Computed values

crystal	symmetry	system	method	remark	result
rhombohedral potassium niobium oxide	R3m	Mg_Nb, 14.3% Mg substitution	r²SCAN	-	lattice constant a 5.699 angstrom; unit-cell edge length c 6.980 angstrom; avg. dopant–NN distance (6 neighbors) 2.088 angstrom; change in cell volume per atom 0.583 %
Zr2HfScN	P2/m	Sn_Zr, 1-in-12 replacement	r2SCAN+SOC	-	near-Fermi-level density of states (DOS, window half-width ≈ 0.4 eV) 0.828 states/eV per atom
GaAuTi4C2(11-20)	P-6m2	6.1 Å thick layer	HSE	-	near-Fermi-level density of states (DOS, window half-width ≈ 0.2 eV) 0.377 states/eV per atom
Sc2S	P63mc	neutral V_Sc (site 1 of 2), 24-atom supercell, Sc-rich conditions	vdW-DF3-opt1	doubtful: it includes the strain energy of another functional's geometry	energy of formation 2.10 eV